Simulation summary

[rev-vdW-DF2] elementary step RuCl2(CO)3* → RuCl2(CO)2* + CO* over Ru(0001) in the presence of 3.9 preadsorbed C2H5 species per nm², surface cell area 1.02 nm²: Ru–C distance in the transition state, breaking bond = 3.19 angstrom, transition-state imaginary-mode wavenumber with immobile slab atoms, sign dropped = 96 1/cm, total net Bader charge of the adsorbed species in the TS geometry = -1.38 e, zero-point energy correction to the forward activation energy = -0.01 eV
[rev-vdW-DF2] reaction Ru(Me-amd)2(CO)2* → Ru(Me-amd)2(CO)* + CO* on Al-terminated RuAl(100) precovered with 1.9 Me-amd per nm², 1.61 nm² cell, Me-amd: N,N'-dimethylacetamidinate (remark: DFT didn't follow the whole path): Ru–C distance in the transition state, breaking bond = 2.86 angstrom, transition-state imaginary-mode wavenumber with immobile slab atoms, sign dropped = 45 1/cm, total net Bader charge of the adsorbed species in the TS geometry = -2.93 e, zero-point energy correction to the forward activation energy = -0.03 eV